According to RPBE//rev-vdW-DF2, the reaction Rh(EtCp)(cod)* + H* → Rh(cod)* + EtCpH* on Rh(100) (EtCpH: 1-ethylcyclopentadiene, cod: 1,5-cyclooctadiene) (remark: this method puts whole depositions too far uphill; an adsorbed state has a lower form, perhaps behind a barrier) has a ΔE_rxn (species adsorbed separately) of -1.34 eV. According to RPBE//rev-vdW-DF2, the reaction Ir(CH2CHCHCH2)(Cp)* → Ir(CH2CHCHCH)(Cp)* + H* on Ir(100) (remark: this method puts whole depositions too far uphill) has a ΔE_rxn (species adsorbed separately) of -3.15 eV. At the RPBE//r2SCAN+rVV10 level, the reaction O-AlEt2* + O3 → O-AlEt(CH2CH2-OOOH)* (oxidant's insertion; following O-H* + AlEt3 → O-AlEt2* + C2H6; the grafted Al is bonded to one O and one OH of the surface) on α-cristobalite SiO2(101) surface with a single-silanol density of 4.9 nm⁻² (1.63 nm² cell) (remark: not checked against measurements) shows a product energy referenced to the separated reactants of -1.48 eV and a product energy referenced to the separated reactants, at the energetically preferred site found of -1.57 eV.